Computed values

Task: estimate the DFT-r2SCAN result for Sb2STe2 (Imm2) (keeping the Ga2STe2 lattice).
Answer: ⟨dNN⟩ 2.713 Å and mean first-shell distance at the Sb site 2.593 Å

Task: estimate the DFT-r2SCAN result for Rb5RhTeO2 (P4/mmm) (keeping the Rb5RhSeO2 lattice).
Answer: ⟨dNN⟩ 2.601 Å and average distance from the Te site to its 12 nearest neighbors 3.836 Å

Task: estimate the DFT-r2SCAN result for HfPd2In (P4/mmm) (ε_biax = +1.6% in the (001) plane, all other strains zero).
Answer: ⟨dNN⟩ 2.859 Å, minimum distance from Pd to its nearest neighbors 2.818 Å and maximum distance from Pd to its first-shell neighbors 2.984 Å

Q: What does DFT-r2SCAN give for NiRu6Al (P4/mmm) (on the lattice of NiCu6Al)?
A: The ⟨dNN⟩ is 2.517 Å and the average distance from the Ru site to its 12 nearest neighbors is 2.539 Å.

Q: What does rev-vdW-DF2 give for ZnSiS (P3m1) (keeping the HgSiS lattice)?
A: The ⟨dNN⟩ is 2.508 Å and the average distance from the Zn site to its 12 nearest neighbors is 3.364 Å.

Task: estimate the DFT-r2SCAN result for cotunnite (PbCl2) (Pnma) (+0.75% shear strain between [010] and [100]).
Answer: ⟨dNN⟩ 2.851 Å, minimum distance from Pb to its nearest neighbors 2.829 Å and maximum distance from Pb to its first-shell neighbors 3.136 Å

Task: estimate the DFT-PBEsol result for TiGaH6 (R-3m).
Answer: ⟨dNN⟩ 1.684 Å, a-axis lattice constant 3.680 Å and average distance from the H site to its 2 nearest neighbors 1.611 Å

Q: What does DFT-PBEsol give for Au6InSn2 (C2/m) (under +0.75% shear between [100] and [010])?
A: The ⟨dNN⟩ is 2.835 Å, the minimum distance from In to its nearest neighbors is 2.834 Å and the maximum distance from In to its first-shell neighbors is 2.914 Å.

Task: estimate the DFT-r2SCAN result for Sr2LaNbO6 (C2/m) (keeping the Ba2LaNbO6 lattice).
Answer: ⟨dNN⟩ 2.182 Å and average distance from the Sr site to its 5 nearest neighbors 2.646 Å

Q: What does DFT-r2SCAN give for ScSbS (P4/nmm) (keeping the ScAsS lattice)?
A: The ⟨dNN⟩ is 2.576 Å and the average distance from the Sb site to its 4 nearest neighbors is 2.603 Å.

Q: What does DFT-HSE06 give for Co2BiAsS2 (P2_1) (keeping the Ir2BiAsS2 lattice)?
A: The ⟨dNN⟩ is 2.395 Å and the average distance from the Co site to its 6 nearest neighbors is 2.494 Å.

Task: estimate the DFT-r2SCAN result for InTa3Bi5 (P6/mmm) (keeping the InTi3Bi5 lattice).
Answer: ⟨dNN⟩ 3.050 Å and average distance from the Ta site to its 10 nearest neighbors 2.933 Å

Q: What does DFT-r2SCAN give for Ru5Pt4 (I4/mmm) (uniaxially strained by +3% along [110], zero transverse strain)?
A: The ⟨dNN⟩ is 2.672 Å, the minimum distance from Pt to its nearest neighbors is 2.684 Å and the maximum distance from Pt to its first-shell neighbors is 2.923 Å.

Task: estimate the DFT-r2SCAN result for Ca2TaCo4Si3 (P-4m2) (keeping the Ca2TaIr4Si3 lattice).
Answer: ⟨dNN⟩ 2.561 Å and mean first-shell distance at the Co site 2.439 Å

Task: estimate the DFT-PBEsol result for NaHS (P2_1/m) (keeping the NaHSe lattice).
Answer: ⟨dNN⟩ 1.821 Å and mean first-shell distance at the S site 1.363 Å

Task: estimate the r2SCAN+D3(BJ) result for C7H5Br2NO2 (P-1) (-3% uniaxial strain along [001], other dimensions held).
Answer: ⟨dNN⟩ 1.237 Å, minimum distance from H to its nearest neighbors 0.978 Å and maximum distance from H to its first-shell neighbors 1.087 Å